First-principles data

1. HfZrSr2O6 (space group No. 127): GGA-PBEsol volume 13.6 Å³/atom
2. AlGaIn2O6 (space group No. 187): GGA-PBEsol B0 191 GPa
3. CdSnAsBi (space group No. 160), lattice fixed to that of CdSnSbBi: GGA-PBEsol (remark: doubtful) density of electronic states g(E) within roughly 0.2 eV on either side of the Fermi level 0.102 states/eV per atom
4. AlGaIn2P4 (space group No. 115), ε_biax = +1% in the (001) plane: GGA-PBEsol calculated Eg^dir 1.223 eV
5. YGaN2 (space group I41/amd): GGA-PBE density 6.105 g cm⁻³, mean distance to the closest neighbouring atom 2.058 Å, length of lattice vector a 4.871 Å, c-axis length 8.557 Å, mean distance between the gallium site and the 6 closest atoms 2.286 Å
6. Na2CO3 (sodium carbonate) (space group No. 194): WC electron effective mass 0.62 m0
7. MnSbSe2I (space group No. 12), ferromagnetically ordered: HSE largest on-site spin moment 4.510 μ_B
8. SnMo2TiS8 (space group No. 12): r²SCAN (remark: doubtful: it includes the strain energy of another functional's geometry) ΔEf -0.78 eV/atom
9. MgZnW2O6 (space group R3): PET-OMAD-S (machine-learned potential) lowest optical-branch frequency at the BZ center (negative for an imaginary mode) -151.5 1/cm
10. TiZrSr2O6 (space group No. 25): revTPSS calculated Eg^dir 2.961 eV
11. Cs2TeSe2 (space group Cmc21), +0.8% uniaxial strain along [010]: DFT-LDA directionally averaged hole effective mass (harmonic mean) 1.247 m0
12. AlInCdTe4, sheet: TPSS calculated Eg 0.40 eV
13. Cd2MgS3 (space group No. 186), ε_biax = +1% in the (10-10) plane: PET-MAD-S 1.6 (machine-learned potential) volume 24.7 Å³/atom
14. CoRhLu (space group No. 74), ε_biax = -3% in the (001) plane: GGA-PBEsol length of lattice vector a 4.727 Å, cell length b 5.102 Å, c-axis length 7.415 Å, density 12.51 g cm⁻³, mean distance to the closest neighbouring atom 2.579 Å, minimum first-shell coordination distance d_min of Rh 2.542 Å
15. VSi5C5Sn (space group No. 8): PET-OMat-S (machine-learned potential) (remark: without LO-TO splitting) highest Γ-point phonon frequency 888 1/cm
16. SbTe (space group No. 225), relaxed from the rocksalt structure: MS2 density of electronic states g(E) within roughly 0.2 eV on either side of the Fermi level 0.643 states/eV per atom